First-principles data

Within HISS, an O2_i molecule in a-In-Ga-Zn-O at an In:Ga:Zn atomic ratio of 1:4:1 (averaged over sites neighbouring voids) (remark: a learned potential made the glass; not checked against measurements, and a related check on crystals missed) is found to have an effective correlation energy U of 0.23 eV.
Within r²SCAN, Br-doped Σ5 (210)[001] symmetric tilt grain boundary of bcc Mo (replacing the least crowded molybdenum atom, one solute atom for every 0.89 nm²) (remark: this method missed its lab check) is found to have a segregation energy from a substitutional site in bulk Mo (negative if bound) of -1.29 eV.
Within optB88-vdW//rev-vdW-DF2, the reaction Ru(C6H6)* → Ru* + C6H6* on Al/Ru-terminated RuAl(110) (remark: this method puts whole depositions too far uphill) is found to have a reaction energy (each species adsorbed separately) of 0.67 eV.
the elementary step Al(N(CH3)2)2(a) + CuI(a) → Al(N(CH3)2)2I(a) + Cu(a) on Al/Cu-terminated η2-CuAl (001) (axes b < c < a) was studied in RPBE//rev-vdW-DF2 (remark: this method puts whole depositions too far uphill), where its reaction energy (each species adsorbed separately) equals 0.36 eV.
the ScCl3 adsorbate on the Al3Sc(111) slab with mixed Al–Sc termination and a pre-existing adlayer of 8.6 CH3 units per nm² (slab cell with a surface area of 1.16 nm²) was studied in RPBE//rev-vdW-DF2 (remark: the same calculation in rev-vdW-DF2 missed its lab check on clean surfaces; the layer rearranges into a higher form than its reference, and a lower one may exist), where its adsorption energy (negative if bound) equals -0.82 eV.
the aqueous cleavage of the Ge-Si bond of GeH(SiH3)(OH)-SiH3 (a cluster model of SiGe) by water (helped by H3PO4) (3 further explicit waters, etchant at 1 mol/L, direct path with no adduct) was studied in LC-ωPBE-D3(BJ)/SMD//B3LYP-D4 (remark: this method missed its lab check), where its Gibbs energy of the reactant complex relative to the separated reactants (25 °C) equals 22.3 kJ/mol, its Gibbs energy of the first transition state relative to the separated reactants (Ge-O forms, Ge-Si breaks and H transfer, 25 °C) equals 175.7 kJ/mol, its Gibbs energy of the first intermediate relative to the separated reactants (with the bond broken and a new group on the center, 25 °C) equals 173.6 kJ/mol, its Gibbs energy of the second intermediate relative to the separated reactants (with the bond broken and a new group on the center, 25 °C) equals 177.3 kJ/mol and its Gibbs energy of the product complex relative to the separated reactants (25 °C) equals -4.6 kJ/mol.
Within HISS, a defect pair of an aluminum-on-zinc substitution and a native oxygen interstitial in monoclinic indium gallium zinc oxide (#10) (no cation disorder, net spin moment 0 μB in charge state +1 and 1 μB in charge state 0, charge state +1 being a metastable configuration) (remark: one charge is never the lowest (negative U); this method missed its lab check) is found to have a transition level above valence band (+1/0) of 2.66 eV and a transition level below conduction band (+1/0) of 1.38 eV.
An O atom (of a hydroxyl; neighbours In at 2.08 Å (which has 5 O), In at 2.24 Å (6 O); H at 0.990 Å; 0.99 Å from the defect) at interstitial H (charge -1; as a hydroxyl; nearest metals In at 2.6 Å, In at 2.6 Å, In at 3.0 Å, In at 3.0 Å and Ga at 3.2 Å) in In-Ga-O in the amorphous phase (In:Ga at. ratio 3:1) was studied in HSE06 ΔSCF on r2SCAN geometries (remark: a learned potential made the glass; it may ionize in a larger cell; metals trap two of the electrons, and in HSE06 such forms are almost never as stable as charge +1; includes a lasting rearrangement of the glass; without the cell's charged background, about 0.2 eV higher per unit of positive charge), where its core-level O 1s binding-energy shift (relative to its element's mean in the defect-free film) equals 0.89 eV.
Within optB86b-vdW on r2SCAN geometries, antimony diffusion via vacancies in orthorhombic molybdenum hemicarbide (#60) (substituting for Mo, with an Mo vacancy partner, cell setting a < c < b) (remark: not checked against measurements; activation energies built on it missed their lab check) is found to have a migration barrier (along [100]) of 4.22 eV, a upper bound on the migration barrier (within the (010) plane) of 4.28 eV, a upper bound on the migration barrier (in all three dimensions) of 4.35 eV and a top of the highest hop in which the guest moves (above the lowest guest-vacancy pair) of 3.99 eV.
Within r²SCAN, a Zn atom (bonded to 4 O; 3.99 Å from the defect) at an O vacancy (charge 0; the missing O was bonded to 1 In, 1 Ga and 2 Zn; nearest metals In at 1.5 Å, Zn at 1.8 Å, Ga at 2.0 Å, Zn at 2.5 Å and Ga at 3.6 Å) in amorphous In-Ga-Zn oxide (In:Ga:Zn = 1:3:2) (remark: not checked against measurements; a learned potential made the glass; with the core hole its sign may differ) is found to have an initial-state Zn 1s binding-energy shift (relative to its element's mean in the defect-free film) of -0.48 eV and an initial-state Zn 1s binding-energy shift (relative to the same atom without the defect) of -0.02 eV.
Within r²SCAN, an O atom (bonded to 3 Ga; 3.92 Å from the defect) at interstitial H (charge -1; as H on metal; nearest metals Ga at 1.6 Å, Ga at 2.1 Å, In at 2.9 Å, Ga at 3.0 Å and Ga at 3.0 Å) in In-Ga-O in the amorphous phase (In:Ga at. ratio 1:5) (remark: such values missed their lab check; a learned potential made the glass; usually not the lowest form at this charge) is found to have a quadrupole coupling C_Q of ¹⁷O of 4.78 MHz and a field-gradient asymmetry η of 0.70.
Pca2₁ ZrO2 with Ba on 6.25% and Ta on 12.5% of the cation sites (zero stress, one Zr26Ta4Ba2O64 SQS supercell, coherent switching path through the t-phase) was studied in LDA (remark: not checked against measurements), where its switching barrier equals 31.0 meV per formula unit, its energy of the reversed state relative to the start, with the dopants left in place equals -12.2 meV per formula unit and its spontaneous polarization (half the charge switched along c) equals 56.6 μC/cm².
Within BEEF-vdW + harmonic transition-state theory on rescaled rev-vdW-DF2 geometries and vibrations, diffusion of subsurface F toward the Sc-terminated ScSi(010) surface (c < a < b axes, F loading 1.7 atoms/nm², from the preferred subsurface site (depth 0–2.15 Å) out to the preferred surface site) (remark: not checked against measurements; run without spin, though it may be magnetic; metastable, as a structure with a displaced host atom lies lower; a lower minimum on the inner side makes the barrier from there higher; the saddle leads to a state with a displaced host atom) is found to have a log10 of the rate constant in s⁻¹ (200 °C) of 11.2, a log10 of the rate constant in s⁻¹ (300 °C) of 11.5 and a log10 of the rate constant in s⁻¹ (400 °C) of 11.7.
Within DD-PBE0 on HSE06 geometries, a defect pair of a germanium-on-aluminum substitution and a sulfur-on-nitrogen substitution in aluminium nitride (charge +1, spin 1/2, about Cs symmetry, nucleus: Al with 4 N at 1.88 to 1.92 Å, 2.67 Å from the atom with the most spin, mean of 2 alike) (remark: this charge is never the stable one; the isotropic part lacks core polarization) is found to have an isotropic ²⁷Al hyperfine coupling a of -12.5 MHz and an axial ²⁷Al hyperfine coupling b (A∥ = a + 2b) of 2.99 MHz.
A defect pair of a substitutional gold impurity and a substitutional tellurium impurity in elemental silicon (charge +1, spin 1, about C3v symmetry, nucleus: Te with 3 Si at 2.57 Å and 1 Au at 2.74 Å, part of the defect, 2.74 Å from the atom with the most spin) was studied in HSE06 (remark: the ground state is unsure), where its net spin on the atom (in its Voronoi cell) equals 0.013 electrons, its net s spin on the atom (in its PAW sphere) equals -0.002 electrons, its net p spin on the atom (in its PAW sphere) equals -0.007 electrons and its net d spin on the atom (in its PAW sphere) equals 0.008 electrons.
gaseous SnCl3(hfac)⁺ (doublet, cation of: trichloro(hexafluoroacetylacetonato)tin) was studied in ωB97X-D3(BJ), where its largest Cl-Sn-O angle equals 161 degrees and its O-Sn-O angle equals 70 degrees.